According to r²SCAN+rVV10, a surface O atom (bonded to H and Hf, and to Zr of the adsorbate; 1.5 Å below the adsorbate-free surface's top heavy atom) beside the adsorbed product of the step O-H* + ZrCl4 → O-ZrCl3* + HCl on am-HfO2 with a surface OH concentration of 6.7 per nm² (0.84 nm⁻² coverage) (remark: one small patch, and a learned potential made the glass; the product may have lower forms) has an O–H bond length of 0.96 Å, an O–Hf bond length of 2.13 Å and a r(O_surf–Zr_ads) of 2.16 Å.